First-principles data

The Te_O defect in monoclinic gallium(III) oxide (O site type: 3 × Ga at mean 1.91 Å, spin polarization 0 μB at q = +6 and 1 μB at q = +5, metastable minimum used for q = +6) was studied in HSE06 + one-dimensional multiphonon theory (remark: it has rearranged away from the named sites; the same atoms are lower as another defect; one charge is never the lowest (negative U); an unsure charge correction; from an extrapolated curve; other routes probably dominate; such values missed their lab check badly, and real capture can be far faster), where its direct NMP electron capture cross section, 300 K, charge state +6 equals 6.6e-16 cm², its direct NMP electron capture cross section, 150 K, charge state +6 equals 5.1e-16 cm², its direct NMP electron capture cross section, 450 K, charge state +6 equals 1.3e-15 cm², its Cn (300 K, direct multiphonon capture, defect charge q = +6 before capture) equals 1.5e-08 cm³/s and its Eσ for electron capture near 300 K, initial charge state q = +6 equals 0.03 eV.

Interstitial N in InGaZnO4 [P2/m] (with its cations ordered, net spin 0 μB at charge +3 and 1 μB at charge +2) was studied in HISS + one-dimensional multiphonon theory with HSE06 coupling (remark: an unsure charge correction; the repulsion is overstated; such values missed their lab check badly, and real capture can be far faster), where its direct NMP hole capture cross section, 300 K, charge state +2 equals 7.4e-22 cm².

Within r²SCAN + one-dimensional multiphonon theory with HSE06 coupling, the Ag_Hf defect in monoclinic hafnia [P21/c, no. 14] (total spin moment of 1 μB in the 0 charge state and 0 μB in the -1 charge state) (remark: one charge is never the lowest (negative U); the host also self-traps holes; from an extrapolated curve; other routes probably dominate; such values missed their lab check badly, and real capture can be far faster) is found to have a direct NMP hole capture cross section, 300 K, charge state -1 of 5.5e-16 cm².

Within HISS + one-dimensional multiphonon theory with HSE06 coupling, the Va_O defect in α-aluminum oxide (total spin moment of 0 μB in the 0 charge state and 1 μB in the -1 charge state) (remark: one charge is never the lowest (negative U); such values missed their lab check badly, and real capture can be far faster) is found to have a direct NMP electron capture cross section, 300 K, charge state 0 of 1.1e-18 cm².

The P_N defect in beta-silicon nitride [P63/m, no. 176] (N site type: 3 × Si at mean 1.73 Å, spin polarization 1 μB at q = +1 and 0 μB at q = 0, metastable minimum used for q = 0) was studied in HSE06 + one-dimensional multiphonon theory (remark: one charge is never the lowest (negative U); such values missed their lab check badly, and real capture can be far faster), where its direct NMP hole capture cross section, 300 K, charge state 0 equals 2e-18 cm², its direct NMP hole capture cross section, 150 K, charge state 0 equals 2e-18 cm², its direct NMP hole capture cross section, 450 K, charge state 0 equals 3.1e-18 cm², its hole capture coefficient Cp at room temperature by direct multiphonon capture, initial charge state 0 equals 2.3e-11 cm³/s and its activation energy of the hole capture cross section near 300 K for charge state 0 equals 0.02 eV.

The (C_Si–As_Si) defect complex in silicon (Si) (total spin moment of 0 μB in the +1 charge state and 1 μB in the 0 charge state) was studied in HSE06 + one-dimensional multiphonon theory (remark: the pair isn't bound at some charges; from an extrapolated curve; near or past the s-wave limit, so it only shows fast capture; such values missed their lab check badly, and real capture can be far faster), where its direct NMP electron capture cross section, 300 K, charge state +1 equals 3e-13 cm², its direct NMP electron capture cross section, 150 K, charge state +1 equals 7e-13 cm², its direct NMP electron capture cross section, 450 K, charge state +1 equals 1.7e-13 cm², its Cn (300 K, direct multiphonon capture, defect charge q = +1 before capture) equals 6.2e-06 cm³/s and its Eσ for electron capture near 300 K, initial charge state q = +1 equals -0.03 eV.

Within HISS + one-dimensional multiphonon theory with HSE06 coupling, a vacancy of Si in 3C-SiC [F-43m] (net spin 2 μB at charge 0 and 3 μB at charge -1, in a metastable form at charge 0) (remark: may be a broken-symmetry spin state; other routes probably dominate; depends on where the coupling is taken; such values missed their lab check badly, and real capture can be far faster) is found to have a direct NMP electron capture cross section, 300 K, charge state 0 of 2.1e-20 cm².

Within r²SCAN + one-dimensional multiphonon theory with HSE06 coupling, the Sb_Ga defect in gallium(III) nitride (GaN) (total spin moment of 0 μB in the +2 charge state and 1 μB in the +1 charge state) (remark: other routes probably dominate; such values missed their lab check badly, and real capture can be far faster) is found to have a direct NMP hole capture cross section, 300 K, charge state +1 of 5.9e-24 cm².

Ag on Ti's site in rutile TiO2 [P42/mnm] (net spin 0 μB at charge -1 and 1 μB at charge -2, in a metastable form at charge -2) was studied in HSE06 + one-dimensional multiphonon theory (remark: the spin is unsure; a lower electronic state was found; depends on the cell's size; the host also self-traps holes; other routes probably dominate; such values missed their lab check badly, and real capture can be far faster), where its direct NMP hole capture cross section, 300 K, charge state -2 equals 3.3e-17 cm², its direct NMP hole capture cross section, 150 K, charge state -2 equals 5.4e-17 cm², its direct NMP hole capture cross section, 450 K, charge state -2 equals 2.5e-17 cm², its hole capture coefficient Cp at room temperature by direct multiphonon capture, initial charge state -2 equals 2.4e-10 cm³/s and its activation energy of the hole capture cross section near 300 K for charge state -2 equals -0.02 eV.

Within HSE06 + one-dimensional multiphonon theory, the Si_Zr defect in m-zirconium dioxide (total spin moment of 1 μB in the -1 charge state and 0 μB in the -2 charge state) (remark: such values missed their lab check badly, and real capture can be far faster) is found to have a direct NMP electron capture cross section, 300 K, charge state -1 of 7.1e-17 cm², a direct NMP electron capture cross section, 150 K, charge state -1 of 1.3e-17 cm², a direct NMP electron capture cross section, 450 K, charge state -1 of 1.8e-16 cm², a Cn (300 K, direct multiphonon capture, defect charge q = -1 before capture) of 4.8e-10 cm³/s and an Eσ for electron capture near 300 K, initial charge state q = -1 of 0.06 eV.

The Al_Si defect in sinoite (disilicon dinitride oxide) (total spin moment of 2 μB in the +1 charge state and 1 μB in the 0 charge state) was studied in HISS + one-dimensional multiphonon theory with HSE06 coupling (remark: near or past the s-wave limit, so it only shows fast capture; such values missed their lab check badly, and real capture can be far faster), where its direct NMP hole capture cross section, 300 K, charge state 0 equals 4.5e-15 cm².

Within HSE06 + one-dimensional multiphonon theory, the Na_i defect in quartz (silicon dioxide) [P3221, no. 154] (spin-polarized, total moment 1 μB at charge state 0 and 0 μB at charge state -1, not the lowest-energy structure but a metastable one at charge state -1) (remark: one charge is never the lowest (negative U); one vibration describes it poorly; near or past the s-wave limit, so it only shows fast capture; such values missed their lab check badly, and real capture can be far faster) is found to have a direct NMP electron capture cross section, 300 K, charge state 0 of 3.3e-15 cm², a direct NMP electron capture cross section, 150 K, charge state 0 of 2.3e-16 cm², a direct NMP electron capture cross section, 450 K, charge state 0 of 1.1e-14 cm², a Cn (300 K, direct multiphonon capture, defect charge q = 0 before capture) of 5.6e-08 cm³/s and an Eσ for electron capture near 300 K, initial charge state q = 0 of 0.08 eV.

Within HSE06 + one-dimensional multiphonon theory, the Zr_Al defect in aluminum nitride (AlN) (total spin moment of 0 μB in the +1 charge state and 1 μB in the 0 charge state) (remark: the carrier changes its orbital on the way; from an extrapolated curve; other routes probably dominate; such values missed their lab check badly, and real capture can be far faster) is found to have a direct NMP electron capture cross section, 300 K, charge state +1 of 5.8e-16 cm², a direct NMP electron capture cross section, 150 K, charge state +1 of 1.1e-15 cm², a direct NMP electron capture cross section, 450 K, charge state +1 of 4e-16 cm², a Cn (300 K, direct multiphonon capture, defect charge q = +1 before capture) of 1.2e-08 cm³/s and an Eσ for electron capture near 300 K, initial charge state q = +1 of -0.02 eV.

The N_i defect in zinc(II) oxide (ZnO) (total spin moment of 0 μB in the +3 charge state and 1 μB in the +2 charge state) was studied in HSE06 + one-dimensional multiphonon theory (remark: the same atoms are lower as another defect; one charge is never the lowest (negative U); the carrier changes its orbital on the way; the repulsion is overstated; such values missed their lab check badly, and real capture can be far faster), where its direct NMP hole capture cross section, 300 K, charge state +2 equals 2.1e-21 cm², its direct NMP hole capture cross section, 150 K, charge state +2 equals 6e-24 cm², its direct NMP hole capture cross section, 450 K, charge state +2 equals 2.9e-20 cm², its hole capture coefficient Cp at room temperature by direct multiphonon capture, initial charge state +2 equals 1.9e-14 cm³/s and its activation energy of the hole capture cross section near 300 K for charge state +2 equals 0.19 eV.